Calculated properties

Task: estimate the r2SCAN result for Na5Sn2 (R-3m).
Answer: ρ(300 K) 32.4 micro-ohm cm

Task: estimate the r2SCAN result for SrCa<sub>2</sub>Ag (P4mm, #99).
Answer: ρ(300 K) 19.9 micro-ohm cm

Task: estimate the PBEsol result for Zr4C2TeSe (P-6m2).
Answer: ρ(300 K) 17.4 micro-ohm cm

Experiment gives OsO2 (P42/mnm) a resistivity of 60 μΩ cm (single crystal, 300 K, approximate).
Q: What does PBEsol give for OsO<sub>2</sub> (Pa-3, #205)?
A: The ρ(300 K) is 22.0 micro-ohm cm.

Q: What does r2SCAN give for TaWMoP<sub>3</sub> (Cm, #8)?
A: The ρ(300 K) is 17.7 micro-ohm cm.

Task: estimate the PBEsol result for Hf<sub>3</sub>NbC<sub>2</sub>N<sub>2</sub> (P-6m2, #187) (fixed Hf<sub>3</sub>ZrC<sub>2</sub>N<sub>2</sub> cell).
Answer: ρ(300 K) 31.3 micro-ohm cm

Task: estimate the r2SCAN result for CuNi<sub>4</sub>Zn<sub>5</sub> (P4/mmm, #123).
Answer: ρ(300 K) 4.8 micro-ohm cm

Task: estimate the r2SCAN result for In<sub>3</sub>S (R-3m, #166) (fixed In<sub>3</sub>Se cell).
Answer: ρ(300 K) 46.1 micro-ohm cm

Task: estimate the PBEsol result for SrAl (I4/mmm, #139) (fixed BaAl cell).
Answer: ρ(300 K) 126.8 micro-ohm cm

Task: estimate the r2SCAN result for YAuNiGe2 (I-4m2).
Answer: ρ(300 K) 22.5 micro-ohm cm

Task: estimate the PBEsol result for CaYAu<sub>2</sub>Ga<sub>4</sub> (Amm2, #38).
Answer: ρ(300 K) 22.8 micro-ohm cm

Task: estimate the PBEsol result for ordered ScTe<sub>0.5</sub>Se<sub>0.5</sub> (R-3m, #166).
Answer: ρ(300 K) 55.1 micro-ohm cm